Computed values

Formula  Case  Theory  Remark  Shortest edge of the pseudocubic cell [Å]  Middle edge of the pseudocubic cell [Å]  Longest edge of the pseudocubic cell [Å]
ZrO2:La,Sc (antipolar Pbca, La = 3.12% of cations, Sc = 3.12% of cations, compensating V_O = 1.56% of O sites)  stress-free, one quasi-random Zr30LaScO63 cell  DFT-PBEsol  not checked against measurements  5.030  5.095  5.255
antipolar o-Hf0.5Zr0.5O2 (Pbca) with 6.25% of cation sites occupied by Al and 6.25% by P  stress-free, one quasi-random Hf14Zr14Al2P2O64 cell  DFT (LDA)  not checked against measurements  4.970  5.024  5.122
P21/c monoclinic phase of HfO2 with Si dopants on 3.12% of cation sites and Ce co-dopants on 3.12%  stress-free, one quasi-random Hf30SiCeO64 cell  DFT (LDA)  not checked against measurements  5.052  5.117  5.248
P21/c monoclinic phase of HfO2 with Al dopants on 6.25% of cation sites and Mo co-dopants on 3.12%  stress-free, one quasi-random Hf29Al2MoO64 cell  DFT-PBEsol  not checked against measurements  5.073  5.130  5.278
tetragonal polymorph of Hf0.5Zr0.5O2 (P42/nmc) with 6.25% of its cation sites taken by Ba and 12.5% by Nb  stress-free, one quasi-random Hf13Zr13Nb4Ba2O64 cell  r2SCAN+rVV10  not checked against measurements; the tetragonal cell is distorted, and is tetragonal only on average  5.120  5.124  5.313
non-polar orthorhombic (Pbcn) Hf0.5Zr0.5O2  clamped to the polar phase's (101) plane at +2% biaxial strain, in its own lowest orientation, one quasi-random Hf16Zr16O64 cell  DFT-r2SCAN  not checked against measurements  4.991  5.152  5.654
tetragonal (P42/nmc) ZrO2 with Al on 12.5% of the cation sites and compensating vacancies on 3.12% of the O sites  clamped to the polar phase's (111) plane at -2% biaxial strain, in its own lowest orientation, one quasi-random Zr28Al4O62 cell  DFT-r2SCAN  not checked against measurements; the tetragonal cell is distorted, and is tetragonal only on average  5.049  5.085  5.165
antipolar ZrO2, orthorhombic, SG 61 (Pbca)  clamped to the polar phase's (101) plane at +3% biaxial strain, in its own lowest orientation  DFT-r2SCAN  not checked against measurements  5.137  5.185  5.224
antipolar orthorhombic Pbca Hf0.75Zr0.25O2 with a strontium cation fraction of 3.12% and a compensating oxygen-vacancy concentration of 1.56% of O sites  stress-free, one quasi-random Hf23Zr8SrO63 cell  DFT (LDA)  not checked against measurements  4.963  5.035  5.198
monoclinic (P21/c) HfO2 with Eu on 18.8% of the cation sites and compensating vacancies on 4.69% of the O sites  stress-free, one quasi-random Hf26Eu6O61 cell  DFT-r2SCAN  not checked against measurements  5.208  5.223  5.351
antipolar orthorhombic (Pbca) Hf0.25Zr0.75O2 with Ba on 6.25% of the cation sites and compensating vacancies on 3.12% of the O sites  stress-free, one quasi-random Zr23Hf7Ba2O62 cell  r2SCAN+rVV10  not checked against measurements  5.019  5.140  5.296
tetragonal (P42/nmc) HfO2:N,H with anion-site concentrations of 1.56% N and 1.56% H  stress-free, Hf32O62NH cell  DFT (LDA)  not checked against measurements  5.004  5.004  5.094
antipolar o-Hf0.5Zr0.5O2 (Pbca) with 6.25% of cation sites occupied by Sr and 12.5% by Ta  stress-free, one quasi-random Hf13Zr13Ta4Sr2O64 cell  DFT-PBEsol  not checked against measurements  5.022  5.076  5.247
antipolar orthorhombic (Pbca) Hf0.5Zr0.5O2 with uncompensated vacancies on 1.56% of the O sites  clamped to the polar phase's (001) plane at 0% biaxial strain, in its own lowest orientation, one quasi-random Hf16Zr16O63 cell  DFT-r2SCAN  not checked against measurements  5.027  5.052  5.264
antipolar orthorhombic (Pbca) HfO2 with Al on 12.5% of the cation sites and compensating vacancies on 3.12% of the O sites  clamped to the polar phase's (001) plane at 0% biaxial strain, in its own lowest orientation, one quasi-random Hf28Al4O62 cell  r2SCAN+rVV10  not checked against measurements  4.973  4.985  5.248
polar o-Hf0.5Zr0.5O2 with 6.25% of the cations replaced by Ba and 3.12% of the O sites left vacant as compensation  clamped to the polar phase's (001) plane at +2% biaxial strain, in its own lowest orientation, one quasi-random Hf15Zr15Ba2O62 cell  DFT (LDA)  not checked against measurements  4.942  5.092  5.345
antipolar orthorhombic (Pbca) HfO2 with Gd on 6.25% of the cation sites and compensating vacancies on 1.56% of the O sites  clamped to the polar phase's (111) plane at +2% biaxial strain, in its own lowest orientation, one quasi-random Hf30Gd2O63 cell  r2SCAN+rVV10  not checked against measurements  5.092  5.112  5.269
tetragonal polymorph of Hf0.5Zr0.5O2 (P42/nmc) with 3.12% of its cation sites taken by Si and 3.12% by Ce  stress-free, one quasi-random Hf15Zr15SiCeO64 cell  DFT-HSE06  not checked against measurements; the tetragonal cell is distorted, and is tetragonal only on average  5.076  5.092  5.226
antipolar o-HfO2 (Pbca) with 3.12% of cation sites occupied by Sr and 3.12% by W  stress-free, one quasi-random Hf30SrWO64 cell  r2SCAN+rVV10  not checked against measurements  5.005  5.062  5.226
P21/c monoclinic phase of HfO2 with Sr dopants on 6.25% of cation sites and Nb co-dopants on 12.5%  stress-free, one quasi-random Hf26Nb4Sr2O64 cell  DFT-PBEsol  not checked against measurements  5.119  5.194  5.271
polar orthorhombic (Pca21) HfO2 with Sc on 6.25% of the cation sites and compensating vacancies on 1.56% of the O sites  clamped to the polar phase's (001) plane at -1% biaxial strain, in its own lowest orientation, one quasi-random Hf30Sc2O63 cell  r2SCAN+rVV10  not checked against measurements  4.969  5.088  5.172
monoclinic (P21/c) ZrO2 with La on 12.5% of the cation sites and W on 6.25% of the cation sites  stress-free, one quasi-random Zr26La4W2O64 cell  DFT-PBEsol  not checked against measurements; the monoclinic phase is strongly distorted  5.179  5.215  5.444
antipolar orthorhombic Pbca ZrO2 with a scandium cation fraction of 12.5% and a compensating oxygen-vacancy concentration of 3.12% of O sites  clamped to the polar phase's (111) plane at 0% biaxial strain, in its own lowest orientation, one quasi-random Zr28Sc4O62 cell  DFT-r2SCAN  not checked against measurements  5.051  5.121  5.243
non-polar orthorhombic (Pbcn) HfO2 with N on 1.56% of the anion sites and F on 1.56% of the anion sites  stress-free, Hf32O62NF cell  DFT (LDA)  not checked against measurements  4.891  5.148  5.636
P21/c monoclinic phase of ZrO2 with Mg dopants on 6.25% of cation sites and Ta co-dopants on 12.5%  stress-free, one quasi-random Zr26Ta4Mg2O64 cell  DFT (LDA)  not checked against measurements  5.054  5.150  5.217
calcium- and tantalum-codoped HfO2, space group Pbcn (No. 60), cation-site fractions 3.12% Ca and 6.25% Ta  stress-free, one quasi-random Hf29Ta2CaO64 cell  DFT (LDA)  not checked against measurements  4.879  5.150  5.651
polar o-Hf0.5Zr0.5O2 with 3.12% of the cations replaced by Sr and 1.56% of the O sites left vacant as compensation  clamped to the polar phase's (001) plane at 0% biaxial strain, in its own lowest orientation, one quasi-random Zr16Hf15SrO63 cell  r2SCAN+rVV10  not checked against measurements  5.046  5.087  5.262
P21/c monoclinic phase of ZrO2 with Sc dopants on 6.25% of cation sites and W co-dopants on 3.12%  stress-free, one quasi-random Zr29Sc2WO64 cell  r2SCAN+rVV10  not checked against measurements  5.117  5.219  5.282
antipolar orthorhombic (Pbca) Hf0.25Zr0.75O2 with Si on 3.12% of the cation sites  stress-free, one quasi-random Zr24Hf7SiO64 cell  r2SCAN+rVV10  not checked against measurements  5.012  5.074  5.233
magnesium- and molybdenum-codoped HfO2, space group Pbcn (No. 60), cation-site fractions 6.25% Mg and 6.25% Mo  stress-free, one quasi-random Hf28Mg2Mo2O64 cell  DFT-r2SCAN  not checked against measurements  4.880  5.203  5.736
ZrO2 in the tetragonal P42/nmc structure with Se substituted on 3.12% of the anion sites  stress-free, Zr32O62Se2 cell  DFT-PBEsol  not checked against measurements; the tetragonal cell is distorted, and is tetragonal only on average  5.130  5.145  5.277
antipolar o-Hf0.5Zr0.5O2 (Pbca) with 6.25% of cation sites occupied by Y and 6.25% by Ta  clamped to the polar phase's (001) plane at -2% biaxial strain, in its own lowest orientation, one quasi-random Hf14Zr14Y2Ta2O64 cell  DFT-PBEsol  not checked against measurements  4.943  5.142  5.242